Calculated properties

the first intermediate in the aqueous cleavage of the Si-As bond of SiH2(OH)-AsH2 (a cluster model of arsenic-doped silicon) by OH⁻ with N(CH3)4⁺, 3 further explicit waters, etchant at 1 mol/L, its parts already together, associative path; at this point: adduct
functional: B3LYP-D4/C-PCM
r(Si–As_leaving): 2.694 Å